DFT results

Task: estimate the DFT (r2SCAN) result for dimercury oxide in C2/c (temperature: 600, doping: 20).
Answer: two-signed Seebeck coefficient at 600 K 0 μV K⁻¹

Task: estimate the DFT (r2SCAN) result for Cu2ZnSiTe4 in I-4 (temperature: 600, doping: 20).
Answer: two-signed Seebeck coefficient at 600 K -3 μV K⁻¹

Q: What does DFT (r2SCAN) give for alpha-gallium germanium telluride (temperature: 600, doping: 20)?
A: The two-signed Seebeck coefficient at 600 K is 0 μV K⁻¹.

Task: estimate the DFT (r2SCAN) result for rhombohedral diarsenic tritelluride (temperature: 600, doping: 20).
Answer: two-signed Seebeck coefficient at 600 K 20 μV K⁻¹

Task: estimate the DFT (r2SCAN) result for Cu2ZnSnS4 in I-42m (temperature: 600, doping: 20).
Answer: two-signed Seebeck coefficient at 600 K -173 μV K⁻¹ and p-type power factor along the optimal axis relative to the polycrystalline average 1.06